First-principles data

sodium-doped SnSe with a dopant concentration of 10^18.25 cm⁻³, grown at 320 °C and anion share 1
functional: HSE (33% exact exchange) defect energies in mass action
log10 of the holes per cm³: 18.34
log10 of the compensating charge per cm³: 12.02
supersaturation: -0.135 eV

4H-SiC, doped with 10^20.25 cm⁻³ Al, grown at 1750 °C with anion share 0.8
functional: VASP (PBEsol)
log10 of the holes per cm³: 19.90
log10 of the compensating charge per cm³: 16.5
supersaturation: -0.0114 eV

arsenic-doped ZnTe with a dopant concentration of 10^19.35 cm⁻³, grown at 1000 °C and anion share 0.35
functional: HSE (33% exchange) defect energies with mass action
log10 of the holes per cm³: 19.35
log10 of the compensating charge per cm³: 16.93
supersaturation: -0.134 eV

niobium-doped WS2 with a dopant concentration of 10^19.5 cm⁻³, grown at 700 °C and anion share 0.8
functional: VASP (PBEsol)
log10 of the holes per cm³: 18.99
supersaturation: -0.627 eV

WSe2 grown in a hydrogen ambient (10^−3.5 bar, 1100 °C, anion share 0.3) with Nb at a doping level of 10^20.7 cm⁻³ and given a post-growth anneal at 425 °C
functional: our DFT code (r2SCAN)
log10 of the holes per cm³: 20.70
acceptor level: 0.0823 eV
log10 of the solubility per cm³: 21.08
supersaturation: -0.265 eV

Ga-doped Si with a doping level of 10^20.55 cm⁻³ and a growth temperature of 1200 °C
functional: VASP (PBEsol with hybrid band edges)
log10 of the holes per cm³: 20.53
supersaturation: 0.312 eV

beryllium-doped GaSe with a dopant concentration of 10^18.5 cm⁻³, grown at 900 °C and anion share 0.7
functional: our DFT code (r2SCAN)
log10 of the holes per cm³: 17.44
acceptor level: 0.178 eV
log10 of the compensating charge per cm³: 15.44
supersaturation: 0.0694 eV

beryllium-doped GaAs with a dopant concentration of 10^19 cm⁻³, grown at 1000 °C and anion share 0.58
functional: VASP (PBEsol with hybrid band edges)
log10 of the holes per cm³: 19.00
log10 of the compensating charge per cm³: 16.41
log10 of the solubility per cm³: 20.53
supersaturation: -0.724 eV

GaSb, doped with 10^18.82 cm⁻³ Zn, grown at 400 °C with anion share 0.7
functional: HSE (33% exact exchange) defect energies in mass action
log10 of the holes per cm³: 18.82
log10 of the solubility per cm³: 20.28
supersaturation: -0.525 eV

sodium-doped SnS with a dopant concentration of 10^19.8 cm⁻³, grown at 600 °C and anion share 0.3
functional: VASP (PBEsol with hybrid band edges)
log10 of the holes per cm³: 19.80
acceptor level: 0.00140 eV
log10 of the compensating charge per cm³: 17.05
log10 of the solubility per cm³: 20.18
supersaturation: -0.154 eV

Ga-doped Ge with a doping level of 10^20.48 cm⁻³ and a growth temperature of 750 °C
functional: VASP (PBEsol with hybrid band edges)
log10 of the holes per cm³: 20.48
acceptor level: 0.00817 eV

CuI grown in a hydrogen ambient (10^−3 bar, 225 °C, anion share 0.85) with Zn at a doping level of 10^15 cm⁻³ and given a post-growth anneal at 200 °C
functional: HSE (33% exact exchange) defect energies with mass action
remark: hydrogen from H2 or its compound with the anion, whichever gives it the lower chemical potential
log10 of the holes per cm³: 20.27